Computed values

Calculations on Ti3S2Se4 (P3m1) (-1% biaxial strain in the (0001) plane) with HSE06+D3(BJ) yield a calculated bandgap of 0.00 eV. With GW (G₀W₀@r2SCAN), we obtain for β-SeO<sub>2</sub> (biaxially strained by +1.6% in the (001) plane, cell otherwise fixed) a calculated bandgap of 5.58 eV. With mBEEF, we obtain for Co2NiSi6 (P-3m1) a DOS within ~0.2 eV of E<sub>F</sub> of 0.204 states/eV per atom. Calculations on La<sub>3</sub>AlO (Pm-3m, no. 221) with PET-OMAD-S (machine-learned potential) (remark: without LO-TO splitting) yield a top zone-centre optical mode of 304 1/cm. Calculations on ordered Mg<sub>0.5</sub>Zn<sub>0.5</sub>Se (Pmc2<sub>1</sub>, no. 26) with MS0 yield an effective mass of electrons of 0.18 mₑ. Calculations on AgInTe<sub>2</sub>O<sub>8</sub> (C2/m, no. 12) with PBEsol (remark: doubtful) yield a hole effective mass (harmonic mean over directions) of 3.524 mₑ. With r2SCAN, we obtain for In<sub>2</sub>GeTe (I-42d, no. 122) a volume of 32.7 Å³ per atom. Calculations on ZnS (P6<sub>3</sub>mc, no. 186) (under biaxial strain of +2% in the (0001) plane) with PBEsol yield a total energy per atom referenced to zero strain of 7.409 meV atom⁻¹ and a mean biaxial stress (tension positive) of 3.015 GPa. With HSE06, we obtain for InGa<sub>4</sub>P<sub>3</sub>As<sub>2</sub> (R3m, no. 160) a volume of 22.4 Å³ per atom. Calculations on TiFeCo<sub>3</sub>Au (R3m, no. 160) with MACE-MPA-0 (machine-learned potential) yield a ΔH<sub>f</sub> of -0.17 eV atom⁻¹. Calculations on NiCu<sub>6</sub>Zn (P4/mmm, no. 123) with r2SCAN yield a ΔH<sub>f</sub> of -0.03 eV atom⁻¹. Calculations on BaPbMo<sub>2</sub>O<sub>8</sub> (I-4, no. 82) with vdW-DF-C09 yield a calculated bandgap of 3.00 eV.